| Formula | Space group | Theory | Elastic constant C33 [GPa] | Elastic constant C44 [GPa] | Poisson's ratio (Hill average) | Longitudinal speed of sound in a polycrystal [km/s] | Transverse speed of sound in a polycrystal [km/s] | Elastic Debye temperature [K] |
|---|---|---|---|---|---|---|---|---|
| Mg-Sc-Ir compound MgSc3Ir2 | P4/mmm | HSE06 | 132.1 | 55.14 | 0.211 | 4.783 | 2.896 | 354.1 |